DFT results

CuAl2 (copper dialuminide) [I4/mcm, #140], (110) surface plane, outer planes as cut: Cu2/Al/Al2/Al at depths of 0.0/0.8/2.1/3.5 Å, axes: 6.0 × 6.0 × 4.9 Å | rev-vdW-DF2 (remark: not checked against measurements) | work function 4.70 eV
gaseous SiMeF3, name: trifluoro(methyl)silane | r²SCAN-D4//ωB97X-D3(BJ) (remark: not checked against measurements; the ion is at best metastable) | anion vertical detachment energy 1.64 eV
low-density amorphous InGaZnO4 (5.24 g/cm³), Ga atom (bonded to 4 O at 1.77 to 1.94 Å), defect-free, quenched sample 7 | r²SCAN with semicore states (remark: such values missed their lab check; a learned potential made the glass) | quadrupole coupling C_Q of ⁷¹Ga -29.7 MHz
α-gallium nitride, Li_Ga center, charge +1, spin 3/2, about Cs symmetry, nucleus: Ga with 4 N at 1.92 to 1.96 Å, 3.84 Å from the atom with the most spin, mean of 3 alike | r²SCAN on HSE06 geometries (remark: a lower, rearranged state exists; the ground state is unsure; the isotropic part lacks core polarization; in a test radical the isotropic part was over 25% off the all-electron value) | isotropic ⁶⁹Ga hyperfine coupling a -19.0 MHz | axial ⁶⁹Ga hyperfine coupling b (A∥ = a + 2b) 0.71 MHz